Within r²SCAN+rVV10, the (20-21) β-ThSi2 surface is found to have an electron work function of 3.96 eV.
the (221) BaZn surface [Pm-3m] was studied in PBE, where its electron work function equals 2.45 eV.